Calculated properties

[HSE06] tetragonal Ga2GeSe [I-42d]: computed bandgap = 1.1 eV
[TPSS] WTe2 (tungsten telluride), freestanding sheet: electron affinity χ = 3.7 eV